Crystal; Space group; Method; Result
Hf3MnRh2; P4/mmm; r2SCAN; density of states at the Fermi energy 0.47 per eV per atom
Ce3Ga; Pm-3m; r2SCAN; atomic volume 26.0 Å^3/atom
BaNi4Bi12; Im-3; r2SCAN+rVV10; "plasma frequency 3.85 eV; r.m.s. Fermi speed 4.96 ×10⁵ m/s; λ × ρ0 17.8 ×10⁻¹⁶ Ω m²"
KH4C2PO6; P2_1; r2SCAN; "ratio of bulk to shear moduli (K/G) 1.58; longitudinal wave velocity 4.14 km s⁻¹; S-wave velocity VS 2.42 km s⁻¹; average acoustic velocity 2.69 km s⁻¹; Debye characteristic temperature 360 K; minimum lattice thermal conductivity 1.0 W m⁻¹ K⁻¹"
PdAu2Zn3; P4/mmm; r2SCAN; "plasma frequency 8.35 eV; r.m.s. Fermi speed 12.2 ×10⁵ m/s; λ × ρ0 8.81 ×10⁻¹⁶ Ω m²; minimum unscreened plasma frequency 7.69 eV; maximum plasma frequency 8.66 eV; ρ × λ (best axis) 8.12 ×10⁻¹⁶ Ω m²"
CsTlTcCl6; P-31c; HSE06; theoretical VBM–CBM gap 2.97 eV
Mg6Pd; Cmcm; r2SCAN; K0 51 GPa
Pt8In; I4/mmm; r2SCAN; K0 249 GPa
LiTlFeBr4; I-4; r2SCAN+U+rVV10; spacing between the uppermost valence band and the next one of like spin 0.19 eV
BaSr2Y6O12; P-6; r2SCAN; "density-of-states mass of conduction electrons 1.5 m_0; conduction band effective density of states Nc at 300 K 4.8e+19 cm^-3; energy difference between the first and second conduction bands 1.22 eV; effective mass of a hole (m*h) 7.4 m_0; density of states effective mass of holes 13 m_0; VB effective density of states at 300 K 1.1e+21 cm^-3"
ζ-V4C3; -; r2SCAN; "CIELAB lightness 79; a* 1; b* 1; colour coordinate C* (CIELAB) 1"
BaPdZnSb2; P4/nmm; r2SCAN+rVV10; "imaginary dielectric function ε2 (interband only) at 0.5 eV 58; imaginary dielectric function ε2 (interband only) at 0.75 eV 30; imaginary dielectric function ε2 (interband only) at 1 eV 20; imaginary dielectric function ε2 (interband only) at 1.25 eV 16; imaginary dielectric function ε2 (interband only) at 1.5 eV 11; imaginary dielectric function ε2 (interband only) at 2 eV 11"
Ba3Mg4Au4; I-43m; r2SCAN; "σ_abs/V for a small spherical nanoparticle in water at λ = 400–700 nm 38 μm²/μm³; σ_abs/V for a small spherical nanoparticle in water at λ = 700–1350 nm 5.6 μm²/μm³"
Zr4C2Te; R-3m; r2SCAN; "shortest Zr–C distance 2.31 Å; shortest Zr–Te distance 2.98 Å"
Bi2W3O10(TeO3)2; C2/c; r2SCAN; "elastic stiffness constant C44 51.9 GPa; elastic stiffness constant C55 40.5 GPa; elastic stiffness constant C66 47.4 GPa; elastic stiffness constant C15 -1.3 GPa; elastic stiffness constant C25 15.6 GPa; elastic stiffness constant C35 8.8 GPa"
LaHfCo; P4/nmm; r2SCAN; "wavelength of the dip in reflectivity 510 nm; dip reflectivity R_dip 50 %"